Relaxed structures from a DFT study of interstitial O at the threading mixed (a+c) dislocation in GaN (P63mc)

They can include metastable forms and reference structures, such as a clean host or a free molecule. Learned potentials proposed many of the starting structures, and made any amorphous part.

The defect in the dipole's cell (Ga336N336O, charge +2), relaxed in r2SCAN:
673
Lattice="19.2073 -19.3712 2.4399 18.9034 19.3712 -3.2153 0 0 10.3674" pbc="T T T"
N 21.714 9.217 -1.772
N 16.956 12.003 -1.829
N 23.346 11.997 -1.787
N 20.181 11.984 -1.738
N 15.544 14.85 -1.734
N 18.786 14.76 -1.623
N 21.951 14.762 -1.619
Ga 28.037 7.459 -1.521
Ga 13.672 10.162 -1.543
Ga 15.293 7.289 -1.376
Ga 26.451 10.169 -1.378
N 20.653 17.54 -1.401
N 17.481 17.582 -1.382
Ga 16.9 10.115 -1.256
Ga 15.355 12.948 -1.259
Ga 24.91 7.432 -1.209
Ga 23.305 10.162 -1.178
Ga 24.948 12.92 -1.182
Ga 26.61 4.73 -1.142
Ga 18.547 7.351 -1.136
Ga 21.756 7.392 -1.087
Ga 20.124 10.13 -1.136
Ga 18.598 12.89 -1.092
Ga 21.793 12.907 -1.073
Ga 20.327 4.618 -0.918
Ga 23.499 4.659 -0.949
Ga 17.29 15.711 -0.925
Ga 20.416 15.677 -0.904
Ga 28.59 2.111 -0.806
Ga 25.435 1.941 -0.72
Ga 19.128 18.467 -0.671
Ga 35.35 0.979 -0.601
Ga 32.218 1.258 -0.586
Ga 19.129 1.829 -0.632
Ga 22.283 1.878 -0.646
Ga 30.3 -0.473 -0.512
Ga 27.279 -0.744 -0.402
N 32.573 4.788 -0.395
Ga 24.173 -0.868 -0.348
N 7.084 4.647 -0.276
Ga 29.214 -3.407 -0.096
Ga 12.85 0.542 -0.128
Ga 34.173 3.79 -0.111
N 10.357 4.581 -0.108
N 8.863 7.404 -0.061
Ga 9.887 0.846 0.034
Ga 6.741 0.917 0.047
Ga 3.581 0.925 0.068
N 10.526 10.222 0.103
N 29.541 4.82 0.243
N 12.119 7.33 0.224
Ga 16.779 -3.797 0.305
Ga 5.449 3.7 0.271
Ga 8.658 3.667 0.336
N 13.719 4.411 0.404
N 27.973 7.482 0.419
N 13.736 10.168 0.428
Ga 7.209 6.471 0.456
Ga 11.93 3.574 0.56
Ga 10.428 6.412 0.643
N 15.331 7.281 0.596
N 26.405 10.191 0.566
Ga 31.206 -6.346 0.713
N 12.2 -4.769 0.715
Ga 31.183 4.134 0.678
N 24.887 7.425 0.736
N 16.927 10.118 0.71
N 15.411 12.971 0.709
Ga 15.391 -6.585 0.821
N 26.584 4.702 0.799
N 18.566 7.331 0.826
N 20.121 10.136 0.82
N 23.28 10.172 0.772
N 24.9 12.953 0.766
N 10.642 -7.434 0.873
N 17.126 4.506 0.924
Ga 29.6 6.629 0.866
N 21.757 7.379 0.867
Ga 12.085 9.199 0.874
N 18.595 12.919 0.867
N 21.762 12.933 0.88
N 20.357 4.584 1.042
N 23.512 4.632 1.001
Ga 13.675 6.285 1.023
Ga 28.017 9.286 1.05
N 17.223 15.731 1.028
N 20.367 15.712 1.049
N 33.523 -1.591 1.074
N 28.656 2.032 1.144
Ga 13.752 12.006 1.096
N 7.554 -7.383 1.231
Ga 13.841 -4.06 1.175
N 25.473 1.9 1.239
Ga 15.294 9.156 1.204
Ga 12.274 -6.58 1.323
N 9.23 -4.662 1.262
N 16.008 1.641 1.346
N 19.161 1.784 1.327
N 22.321 1.84 1.311
Ga 26.497 6.548 1.302
Ga 24.881 9.257 1.337
N 19.073 18.501 1.281
N 30.303 -0.513 1.392
N 35.386 1.059 1.358
N 32.26 1.327 1.352
Ga 28.184 3.863 1.386
Ga 16.956 6.396 1.408
Ga 18.524 9.192 1.417
Ga 16.973 11.96 1.387
Ga 23.354 11.994 1.447
Ga 10.691 -9.234 1.488
N 6.174 -4.604 1.499
N 27.285 -0.779 1.543
Ga 20.191 6.451 1.548
Ga 23.367 6.489 1.513
Ga 21.725 9.226 1.459
Ga 20.183 11.97 1.49
Ga 33.6 -3.356 1.608
N 11.205 -1.981 1.559
N 21.064 -0.959 1.647
N 24.212 -0.911 1.607
Ga 15.601 3.511 1.584
Ga 18.783 14.737 1.618
Ga 21.942 14.747 1.616
Ga 15.627 14.758 1.556
N 8.067 -1.844 1.686
N 14.761 -1.361 1.696
N 17.894 -1.054 1.712
Ga 18.804 3.655 1.739
Ga 25.12 3.759 1.668
Ga 9.167 -6.499 1.774
Ga 10.833 -3.818 1.843
N 4.911 -1.827 1.772
Ga 35.212 -0.788 1.812
N 12.832 0.574 1.8
Ga 21.987 3.706 1.759
N 34.139 3.867 1.822
Ga 17.481 17.547 1.848
Ga 20.638 17.519 1.83
N 23.008 -3.701 1.924
Ga 32.091 -0.566 1.936
N 19.859 -3.746 2.005
N 26.2 -3.646 1.956
N 29.34 -3.51 1.953
N 3.607 0.949 2.022
N 6.766 0.946 2.001
N 9.903 0.889 1.985
Ga 23.948 0.969 2.027
Ga 27.123 1.119 1.963
N 23.073 -14.72 2.13
Ga 7.779 -3.703 2.135
Ga 17.662 0.832 2.096
Ga 20.791 0.917 2.066
Ga 30.418 1.647 2.051
N 19.903 -14.719 2.2
N 21.616 -6.484 2.174
N 24.81 -6.448 2.154
N 16.763 -3.88 2.241
Ga 14.652 0.579 2.244
Ga 33.87 2.02 2.152
N 5.474 3.726 2.228
N 21.63 -11.977 2.269
N 24.828 -11.964 2.251
N 23.267 -9.221 2.252
N 26.487 -9.192 2.311
N 28.056 -6.376 2.301
Ga 4.657 -3.686 2.267
Ga 28.934 -1.364 2.292
N 8.691 3.706 2.298
N 16.784 -14.658 2.389
N 18.473 -11.968 2.428
N 20.089 -9.246 2.35
N 18.467 -6.537 2.359
N 30.523 -3.523 2.364
Ga 19.537 -1.881 2.426
Ga 22.684 -1.829 2.365
Ga 25.826 -1.759 2.352
Ga 12.88 -1.4 2.401
Ga 9.714 -0.998 2.385
N 7.232 6.493 2.415
Ga 16.383 -2.034 2.524
Ga 3.374 -0.915 2.51
Ga 6.537 -0.924 2.459
N 11.967 3.604 2.52
N 31.044 3.736 2.488
Ga 19.623 -18.445 2.553
N 16.933 -9.256 2.608
Ga 24.618 -4.577 2.646
N 10.465 6.435 2.61
Ga 21.482 -15.678 2.736
N 15.334 -11.935 2.741
N 31.396 -6.294 2.704
Ga 21.467 -4.621 2.674
Ga 11.568 1.703 2.715
Ga 8.394 1.822 2.73
Ga 5.226 1.857 2.722
Ga 23.223 -7.37 2.83
N 15.335 -6.558 2.759
Ga 18.375 -4.683 2.845
Ga 27.772 -4.528 2.794
Ga 2.066 1.857 2.753
N 29.542 6.54 2.804
N 12.122 9.198 2.845
Ga 18.343 -15.669 2.85
Ga 20.062 -12.914 2.943
Ga 23.222 -12.904 2.855
Ga 21.691 -10.151 2.932
Ga 24.866 -10.126 2.906
Ga 20.078 -7.41 2.939
Ga 26.423 -7.335 2.882
Ga 7.104 4.616 2.946
Ga 32.665 4.674 2.858
Ga 28.081 -10.113 3.036
N 13.784 -9.237 2.999
N 13.724 -3.773 2.992
N 13.735 6.299 3.001
N 27.969 9.247 2.99
Ga 18.547 -10.16 3.111
Ga 29.695 -7.269 3.144
Ga 10.363 4.531 3.104
N 13.75 12.045 3.067
Ga 16.938 -12.88 3.174
N 12.202 -11.89 3.185
Ga 16.961 -7.439 3.223
N 26.445 6.491 3.245
Ga 8.848 7.373 3.154
N 15.318 9.166 3.175
N 12.213 -6.523 3.263
Ga 15.311 -4.72 3.317
N 28.09 3.74 3.33
N 24.854 9.236 3.283
Ga 10.486 10.171 3.311
Ga 15.41 -10.138 3.436
N 10.635 -9.202 3.429
N 33.33 -3.523 3.439
N 16.981 6.38 3.373
Ga 12.081 7.29 3.434
N 18.533 9.193 3.377
N 21.716 9.216 3.412
N 16.976 11.988 3.353
N 20.185 11.984 3.447
N 23.347 11.997 3.397
N 15.536 3.523 3.521
Ga 29.681 4.756 3.494
N 20.181 6.428 3.505
N 23.337 6.452 3.463
N 15.544 14.825 3.498
Ga 13.832 -12.788 3.581
Ga 31.689 -4.552 3.578
N 25.065 3.687 3.614
Ga 13.753 4.413 3.64
N 18.765 14.765 3.576
N 21.945 14.764 3.569
Ga 13.837 -7.441 3.659
N 9.106 -6.458 3.717
N 18.765 3.623 3.697
N 21.943 3.66 3.713
Ga 28.036 7.457 3.663
Ga 13.691 10.138 3.651
N 10.737 -3.733 3.778
N 35.152 -0.8 3.759
Ga 15.299 7.28 3.81
Ga 26.452 10.169 3.806
N 20.649 17.539 3.785
N 17.476 17.568 3.804
Ga 12.264 -10.098 3.856
N 32.105 -0.595 3.859
N 27.087 0.991 3.922
Ga 16.908 10.106 3.931
Ga 15.373 12.92 3.932
Ga 12.35 -4.723 3.962
N 17.617 0.791 4.045
N 20.747 0.865 4.019
N 23.902 0.906 3.982
N 30.31 1.356 3.967
Ga 26.612 4.725 4.044
Ga 18.551 7.347 4.049
Ga 24.911 7.431 3.975
Ga 20.126 10.13 4.048
Ga 23.306 10.162 4.007
Ga 24.949 12.92 4.002
Ga 10.71 -7.41 4.118
N 7.71 -3.652 4.081
N 33.852 2.085 4.1
Ga 17.081 4.554 4.14
Ga 21.758 7.39 4.098
Ga 18.601 12.892 4.093
Ga 21.793 12.908 4.111
N 4.6 -3.645 4.217
N 28.953 -1.736 4.186
N 14.616 0.551 4.177
Ga 23.503 4.655 4.236
N 22.653 -1.884 4.319
N 25.817 -1.831 4.302
Ga 33.527 -1.685 4.343
N 12.826 -1.323 4.337
N 9.653 -0.944 4.345
Ga 20.33 4.616 4.267
Ga 17.213 15.698 4.265
Ga 20.397 15.676 4.281
N 19.495 -1.936 4.38
N 6.475 -0.876 4.414
Ga 28.599 2.094 4.383
N 19.648 -18.412 4.508
Ga 7.582 -7.38 4.473
Ga 9.262 -4.687 4.507
N 16.384 -2.113 4.473
N 3.317 -0.874 4.463
Ga 22.289 1.875 4.539
Ga 25.448 1.929 4.473
Ga 19.113 18.458 4.513
N 21.432 -4.661 4.625
N 24.634 -4.611 4.603
Ga 35.368 0.994 4.599
Ga 32.22 1.252 4.6
Ga 15.984 1.714 4.57
Ga 19.133 1.827 4.553
N 21.499 -15.654 4.689
Ga 6.171 -4.619 4.737
N 27.935 -4.536 4.739
Ga 30.32 -0.525 4.678
N 11.505 1.791 4.673
N 2.012 1.895 4.705
N 5.179 1.897 4.676
N 8.353 1.873 4.686
N 18.347 -15.63 4.799
N 23.232 -12.886 4.808
N 23.214 -7.382 4.784
N 26.445 -7.337 4.844
N 18.304 -4.741 4.789
Ga 11.153 -2.069 4.793
Ga 24.193 -0.872 4.84
Ga 27.339 -0.791 4.808
N 32.565 4.78 4.788
N 20.054 -12.896 4.892
N 21.679 -10.147 4.882
N 24.877 -10.117 4.862
N 20.038 -7.428 4.885
Ga 8.038 -1.878 4.913
Ga 14.732 -1.282 4.935
Ga 17.872 -0.993 4.935
Ga 21.039 -0.919 4.875
N 7.083 4.644 4.907
N 28.106 -10.11 5
Ga 4.889 -1.848 5.002
N 16.905 -12.86 5.116
N 18.512 -10.161 5.055
N 29.726 -7.292 5.108
Ga 12.851 0.541 5.055
Ga 34.172 3.792 5.072
N 10.358 4.579 5.075
N 8.859 7.394 5.12
N 16.894 -7.473 5.165
Ga 19.846 -3.707 5.238
Ga 22.987 -3.669 5.151
Ga 26.183 -3.607 5.177
Ga 9.889 0.845 5.217
Ga 6.744 0.917 5.231
Ga 18.126 -17.483 5.272
N 15.196 -4.812 5.254
Ga 3.586 0.926 5.253
N 10.513 10.195 5.281
Ga 19.961 -14.745 5.435
Ga 23.112 -14.746 5.36
N 15.35 -10.165 5.377
Ga 21.611 -6.459 5.407
Ga 24.788 -6.429 5.38
Ga 29.533 -3.626 5.421
N 29.541 4.811 5.431
N 12.119 7.326 5.408
N 13.751 -12.858 5.521
Ga 21.659 -11.986 5.502
Ga 24.836 -11.977 5.477
Ga 23.268 -9.213 5.482
Ga 26.466 -9.198 5.535
Ga 28.02 -6.407 5.524
N 31.389 -4.437 5.452
Ga 16.784 -3.797 5.488
Ga 5.45 3.699 5.455
Ga 8.659 3.666 5.519
Ga 16.859 -14.7 5.632
Ga 20.113 -9.236 5.587
N 13.762 -7.479 5.598
Ga 18.486 -6.509 5.6
N 13.723 4.41 5.59
Ga 7.206 6.466 5.639
N 27.973 7.479 5.602
N 13.722 10.177 5.623
Ga 18.523 -11.983 5.668
Ga 11.931 3.574 5.744
N 26.404 10.19 5.75
N 12.2 -10.137 5.795
Ga 10.427 6.41 5.827
N 15.33 7.285 5.782
Ga 16.977 -9.267 5.85
Ga 31.3 -6.38 5.948
N 12.201 -4.769 5.899
Ga 31.181 4.117 5.873
N 24.888 7.423 5.92
N 16.92 10.125 5.895
N 15.375 12.962 5.895
Ga 15.392 -11.975 5.984
Ga 15.393 -6.585 6.004
N 26.588 4.696 5.985
N 18.566 7.334 6.011
N 20.118 10.138 6.005
N 23.279 10.172 5.956
N 24.897 12.953 5.95
N 10.642 -7.434 6.057
N 17.126 4.508 6.109
Ga 29.599 6.623 6.051
N 21.758 7.379 6.051
Ga 12.08 9.195 6.057
N 18.578 12.917 6.051
N 21.756 12.933 6.064
Ga 13.84 -9.266 6.243
N 20.358 4.585 6.226
N 23.517 4.627 6.186
Ga 13.675 6.286 6.206
Ga 28.016 9.284 6.234
N 17.129 15.722 6.218
N 20.335 15.708 6.235
N 33.507 -1.671 6.282
N 28.659 2.014 6.33
Ga 13.697 12.043 6.277
Ga 12.268 -11.928 6.43
N 7.554 -7.384 6.415
N 9.23 -4.662 6.446
Ga 13.842 -4.06 6.358
N 25.492 1.88 6.43
Ga 15.284 9.168 6.386
Ga 12.274 -6.58 6.507
Ga 33.196 -3.549 6.544
N 32.254 1.311 6.536
N 16.008 1.642 6.53
N 19.163 1.784 6.511
N 22.326 1.838 6.496
Ga 26.497 6.543 6.485
Ga 24.881 9.256 6.52
N 19.049 18.494 6.466
N 30.303 -0.565 6.589
N 35.373 1.022 6.555
Ga 28.184 3.846 6.573
Ga 16.954 6.399 6.591
Ga 18.518 9.197 6.6
Ga 21.723 9.227 6.642
Ga 16.948 11.974 6.571
Ga 23.35 11.996 6.631
Ga 15.437 14.793 6.647
Ga 10.691 -9.234 6.672
N 6.172 -4.604 6.684
N 11.205 -1.981 6.743
Ga 20.19 6.453 6.732
Ga 23.369 6.486 6.696
Ga 20.172 11.975 6.673
N 21.069 -0.96 6.83
N 24.225 -0.917 6.793
N 27.356 -0.848 6.753
Ga 15.598 3.513 6.765
Ga 25.127 3.745 6.849
Ga 18.726 14.741 6.784
Ga 21.922 14.749 6.796
N 8.067 -1.844 6.87
N 14.762 -1.36 6.88
N 17.896 -1.053 6.896
Ga 18.804 3.655 6.922
Ga 21.989 3.705 6.942
Ga 9.167 -6.499 6.958
Ga 10.833 -3.818 7.027
N 4.91 -1.827 6.957
Ga 35.173 -0.852 6.996
N 12.833 0.574 6.984
N 34.139 3.86 7.004
Ga 17.444 17.537 7.021
Ga 20.621 17.517 7.01
N 23.012 -3.704 7.106
N 26.206 -3.665 7.127
Ga 32.105 -0.586 7.105
Ga 27.152 1.055 7.14
N 18.066 -17.448 7.224
N 19.861 -3.746 7.188
N 3.605 0.948 7.207
N 6.766 0.946 7.185
N 9.903 0.889 7.168
Ga 20.794 0.917 7.249
Ga 23.956 0.963 7.209
Ga 30.395 1.567 7.217
N 23.074 -14.721 7.314
N 24.806 -6.455 7.337
Ga 7.778 -3.703 7.32
Ga 17.663 0.833 7.279
Ga 33.865 2.01 7.331
N 19.906 -14.716 7.384
N 24.826 -11.968 7.434
N 23.264 -9.223 7.435
N 21.614 -6.484 7.358
N 16.763 -3.88 7.424
N 29.471 -3.583 7.373
Ga 14.653 0.58 7.428
N 5.473 3.725 7.412
N 21.629 -11.977 7.452
N 20.088 -9.246 7.534
N 26.479 -9.201 7.495
N 18.466 -6.537 7.543
N 28.04 -6.416 7.485
Ga 4.652 -3.686 7.452
Ga 22.69 -1.832 7.546
Ga 25.846 -1.776 7.521
Ga 29.018 -1.642 7.462
N 8.69 3.706 7.482
N 16.784 -14.656 7.574
N 18.472 -11.967 7.612
Ga 19.539 -1.881 7.609
Ga 12.88 -1.4 7.585
Ga 9.714 -0.998 7.569
Ga 6.535 -0.925 7.643
N 7.229 6.49 7.599
Ga 19.633 -18.441 7.74
Ga 16.384 -2.034 7.707
Ga 3.369 -0.917 7.694
N 11.967 3.605 7.704
N 31.052 3.741 7.682
N 16.932 -9.256 7.792
Ga 24.623 -4.583 7.823
N 10.463 6.436 7.793
Ga 21.484 -15.677 7.92
N 15.331 -11.937 7.925
N 15.335 -6.558 7.943
N 31.322 -6.351 7.896
Ga 21.468 -4.621 7.855
Ga 27.828 -4.528 7.907
Ga 11.568 1.704 7.899
Ga 8.393 1.822 7.914
Ga 2.062 1.853 7.937
Ga 5.225 1.855 7.906
Ga 18.347 -15.664 8.037
Ga 23.221 -12.906 8.038
Ga 23.22 -7.373 8.014
Ga 18.375 -4.683 8.028
Ga 32.668 4.677 8.04
N 29.542 6.543 7.987
N 12.11 9.207 8.03
Ga 20.062 -12.913 8.127
Ga 21.689 -10.152 8.116
Ga 24.862 -10.13 8.089
Ga 20.077 -7.41 8.122
Ga 26.414 -7.341 8.069
Ga 7.102 4.614 8.13
Ga 28.071 -10.127 8.217
N 13.783 -9.238 8.182
N 13.723 -3.773 8.175
N 13.732 6.305 8.184
N 27.969 9.248 8.174
N 13.694 12.111 8.25
Ga 18.546 -10.16 8.294
Ga 29.653 -7.307 8.322
Ga 10.362 4.532 8.288
Ga 8.844 7.372 8.339
Ga 16.937 -12.88 8.359
N 12.2 -11.892 8.37
Ga 16.96 -7.439 8.407
N 12.212 -6.523 8.447
Ga 31.204 -4.455 8.364
N 26.444 6.494 8.428
N 15.303 9.185 8.357
Ga 15.311 -4.719 8.5
N 33.026 -3.589 8.504
N 28.089 3.748 8.513
N 24.853 9.237 8.466
Ga 10.467 10.169 8.499
Ga 15.408 -10.14 8.62
N 10.634 -9.203 8.613
N 16.975 6.387 8.556
N 23.335 6.454 8.646
Ga 12.078 7.294 8.618
N 18.526 9.2 8.561
N 15.533 3.526 8.702
Ga 29.685 4.757 8.671
N 20.178 6.431 8.688
Ga 13.828 -12.793 8.764
Ga 13.836 -7.441 8.842
N 25.061 3.693 8.795
Ga 13.751 4.416 8.822
N 9.105 -6.458 8.9
N 35.099 -0.833 8.944
N 18.761 3.626 8.88
N 21.94 3.662 8.896
Ga 12.263 -10.1 9.04
N 10.735 -3.733 8.962
N 32.075 -0.584 9.041
Ga 12.349 -4.723 9.146
N 27.074 1.008 9.098
N 30.298 1.372 9.143
N 17.614 0.792 9.228
N 20.742 0.867 9.202
N 23.894 0.909 9.165
Ga 10.708 -7.411 9.302
N 7.705 -3.652 9.265
N 33.847 2.087 9.28
Ga 17.076 4.557 9.321
N 4.588 -3.646 9.402
N 28.917 -1.677 9.413
N 14.614 0.553 9.361
N 22.637 -1.884 9.5
N 25.789 -1.831 9.478
Ga 33.446 -1.751 9.467
N 12.824 -1.322 9.52
N 9.651 -0.944 9.528
N 19.487 -1.936 9.563
N 3.306 -0.877 9.647
N 6.471 -0.877 9.598
N 19.644 -18.419 9.694
Ga 7.58 -7.38 9.657
Ga 9.259 -4.686 9.691
N 16.381 -2.113 9.657
N 21.411 -4.664 9.807
N 24.576 -4.619 9.782
Ga 15.981 1.716 9.753
N 21.497 -15.657 9.873
Ga 6.164 -4.618 9.92
N 27.754 -4.549 9.879
N 11.503 1.792 9.857
N 2.005 1.892 9.889
N 5.176 1.897 9.86
N 8.351 1.873 9.87
N 18.344 -15.641 9.985
N 23.23 -12.888 9.992
N 24.871 -10.121 10.047
N 23.202 -7.388 9.968
N 26.423 -7.344 10.033
N 18.296 -4.742 9.972
Ga 11.151 -2.068 9.977
N 20.052 -12.9 10.076
N 21.675 -10.15 10.066
N 20.033 -7.431 10.069
Ga 8.035 -1.878 10.097
Ga 14.729 -1.281 10.118
Ga 17.868 -0.991 10.118
Ga 21.03 -0.917 10.058
N 18.51 -10.163 10.239
N 28.095 -10.117 10.183
O 30.763 -4.542 10.193
Ga 4.881 -1.849 10.185
N 16.904 -12.864 10.3
N 16.892 -7.473 10.349
N 29.669 -7.31 10.3
Ga 22.957 -3.668 10.335
N 15.193 -4.812 10.437
Ga 19.834 -3.707 10.422
Ga 26.101 -3.611 10.352
Ga 18.115 -17.499 10.454
Ga 23.11 -14.748 10.544
Ga 19.958 -14.75 10.619
N 15.351 -10.164 10.561
Ga 21.604 -6.461 10.59
Ga 24.771 -6.431 10.562
N 13.754 -12.855 10.704
Ga 21.657 -11.989 10.686
Ga 24.834 -11.979 10.661
Ga 23.263 -9.217 10.666
Ga 26.459 -9.199 10.716
Ga 27.982 -6.377 10.696
Ga 16.858 -14.705 10.814
Ga 20.11 -9.238 10.771
N 13.761 -7.479 10.782
Ga 18.483 -6.51 10.784
Ga 18.522 -11.985 10.852
N 12.2 -10.136 10.979
Ga 16.977 -9.267 11.034
Ga 15.394 -11.974 11.167
Ga 13.84 -9.266 11.426
Ga 12.27 -11.927 11.612
N 18.054 -17.458 12.405
